| formula | symmetry | system | method | remark | energy of substitution [eV] |
|---|---|---|---|---|---|
| trigonal NbGe2 | P3_212 | Zn_{Ge} defect, 1 in every 18 substituted | DFT (LDA) | doubtful: it includes the strain energy of another functional's geometry | 0.24 |
| orthorhombic MgZr2N3 | Pnma | Cd_{Mg} defect, 1 in every 8 substituted | DFT-PBEsol | - | 3.29 |
| hexagonal LiBaBi | P6_3/mmc | Sn_{Bi} defect, 1 in every 8 substituted | WC | - | 1.25 |
| TlSe-type In0.5Ga0.5Te | - | Sb_{In} defect, 1 in every 8 substituted | BLYP | doubtful: it includes the strain energy of another functional's geometry | 1.89 |
| 1T-HfSe2 | P-3m1 | Mo substituting for Hf, 1 in 9 | r²SCAN+rVV10 | - | 3.60 |
| monoclinic HfZrTaSi6 | P2 | W_{Ta} defect, 1 in every 4 substituted | MACE-MPA-0 (machine-learned potential) | - | 0.61 |
| PdCuAl2 | Fm-3m | Co substituting for Pd, 1 in 8 | rMS-RPBEl | doubtful: it includes the strain energy of another functional's geometry | 0.92 |
| trigonal Sn3As2Se6 | P-3 | Sb_{Sn} defect (6-fold site), 1 in every 9 substituted | rev-vdW-DF2 | - | 1.04 |
| monoclinic BaMgAg2In2 | C2/m | Rb_{Ba} defect, 1 in every 4 substituted | r²SCAN+SOC | doubtful: it includes the strain energy of another functional's geometry | 1.24 |
| monoclinic Al2Ti2GeO9 | C2/m | H_{O} defect (site 3 of 7), 1 in every 18 substituted | DFT (r2SCAN) | - | 3.77 |
| tetragonal Nb4O5 | P4_2/nmc | Sn_{Nb} defect, 1 in every 16 substituted | hybrid DFT (HSE06) | - | 3.28 |
| rhombohedral YTaN2 | R-3m | S_{N} defect, 1 in every 14 substituted | DFT-PBEsol | - | 1.90 |